Calculated properties

r2SCAN+rVV10 run on K3PbNp3S8 (R-3m), 237Np Mössbauer spectrum finished: Np isomer shift δ (vs. NpAl2) = 5 mm/s
r2SCAN+rVV10 run on Tl3LaNp2Te6 (C2/m), 237Np Mössbauer spectrum finished: Np isomer shift δ (vs. NpAl2) = 23 mm/s
r2SCAN+rVV10 run on NpH2Br8 (C2/m), 237Np Mössbauer spectrum finished: Np isomer shift δ (vs. NpAl2) = -33 mm/s
r2SCAN+rVV10 run on rubidium neptunium sulfide (Rb5NpS6) (C2/m), 237Np Mössbauer spectrum finished: Np isomer shift δ (vs. NpAl2) = -48 mm/s
DFT (r2SCAN) run on Hg2PdNpO6 (C2/m), 237Np Mössbauer spectrum finished: Np isomer shift δ (vs. NpAl2) = -56 mm/s
DFT (r2SCAN) run on potassium neptunium tin bromide (K2NpSnBr8) (P2/m), 237Np Mössbauer spectrum finished: Np isomer shift δ (vs. NpAl2) = -1 mm/s
r2SCAN+rVV10 run on barium copper neptunium selenide (BaCuNpSe3) (P2_1/m), 237Np Mössbauer spectrum finished: Np isomer shift δ (vs. NpAl2) = 24 mm/s
r2SCAN+rVV10 run on potassium bismuth neptunium sulfide (K2BiNpS4) (P2/m), 237Np Mössbauer spectrum finished: Np isomer shift δ (vs. NpAl2) = 22 mm/s